Within DFT (PBE), alpha-Ti (P63/mmc) is found to have a density of states within about 0.2 eV of the Fermi energy of 1.043 states/eV per atom and a ⟨v_F⟩ of 2.793 10⁵ m/s. TiSSe (P-3m1) was studied in LDA+SOC, where its density of states within about 0.2 eV of the Fermi energy equals 0.288 states/eV per atom. Within DFT (PBE), BiFeCaSrO6 (F-43m, No. 216) is found to have a density of states within about 0.2 eV of the Fermi energy of 0.315 states/eV per atom, a spin polarization near E_F of -80.86 % and a max. atomic spin moment m_s of 2.434 Bohr magnetons. Within SCAN, A15 Mo3Si (Pm-3n) (remark: doubtful) is found to have a density of states within about 0.2 eV of the Fermi energy of 0.412 states/eV per atom. Within DFT-LDA, NaTlIn2C2 (P-6m2) is found to have a density of states within about 0.2 eV of the Fermi energy of 0.251 states/eV per atom. Within WC, AgCo (P-6m2, No. 187) (ε = -3.6% along [1-100], all other strain components zero) is found to have a density of states within about 0.2 eV of the Fermi energy of 1.138 states/eV per atom, a ⟨v_F⟩ of 3.008 10⁵ m/s, a spin polarization near E_F of -74.84 % and a max. atomic spin moment m_s of 1.720 Bohr magnetons. AlAuTeSe (P4/nmm, No. 129) (-1.5% biaxial strain parallel to (001)) was studied in revPBE, where its density of states within about 0.2 eV of the Fermi energy equals 0.219 states/eV per atom. Within DFT (PBE), PbGe (P3m1) is found to have a density of states within about 0.2 eV of the Fermi energy of 0.392 states/eV per atom. TaS2 (P63/mmc) (on the lattice of TaSe2) was studied in DFT-LDA, where its density of states within about 0.2 eV of the Fermi energy equals 0.800 states/eV per atom. Within DFT (PBEsol), ordered InP0.5Sb0.5 (R-3m, No. 166) ((0001)-plane biaxial strain: +3%, cell clamped out of plane) is found to have a density of states within about 0.2 eV of the Fermi energy of 0.512 states/eV per atom, a ⟨v_F⟩ of 7.602 10⁵ m/s, a strain energy E_s of 16.52 meV per atom and an average in-plane stress (σ_xx + σ_yy)/2 (tensile > 0) of 3.888 GPa. Within DFT (r2SCAN), SnPbCu2Te5 (P3m1, No. 156) is found to have a density of states within about 0.2 eV of the Fermi energy of 0.544 states/eV per atom. MoTi (R-3m, No. 166) was studied in DFT-LDA, where its density of states within about 0.2 eV of the Fermi energy equals 1.271 states/eV per atom and its ⟨v_F⟩ equals 4.077 10⁵ m/s.